When beta-WB (space group Cmcm) is calculated with DFT-PBEsol, the electronic DOS in a window of about ±0.4 eV centered on the Fermi energy is 0.379 states/eV per atom.
When Hf2SnSiO8 (space group Pmm2) is calculated with DFT-r2SCAN (remark: doubtful: it includes the strain energy of another functional's geometry), the excess enthalpy over a mechanical mixture of Pmma HfSiO₄ and Pmma HfSnO₄ is 0.706 meV atom⁻¹.
We ran PBE+D4 on BaMg₂P₂(112̄0) (space group P3̄m1) (8.8-Å-thick slab) and found that its IP is 4.20 eV.
When ordered Si₀.₅Ge₀.₅O₂(1 0 0) (space group Cmmm) (6.1-Å-thick slab) is calculated with PBE0@PBE, the IP is 10.00 eV.
We ran DFT-r2SCAN on ordered In₀.₅Ga₀.₅P(1 1 0) (space group Pmn2₁) (3.6-Å-thick slab) and found that its conduction band minimum below the vacuum level is 4.36 eV.
When PtAu (space group P4/mmm) is calculated with DFT-r2SCAN (remark: doubtful), the electronic DOS in a window of about ±0.4 eV centered on the Fermi energy is 0.699 states/eV per atom.
We ran DFT-r2SCAN on PbCdSnTe₃ (space group P3m1) and found that its electronic DOS in a window of about ±0.4 eV centered on the Fermi energy is 0.107 states/eV per atom.
When normal spinel Mg₂SnO₄ (space group Fd3̄m) is calculated with DFT-PBE, the volume per atom is 11.9 Å³ per atom.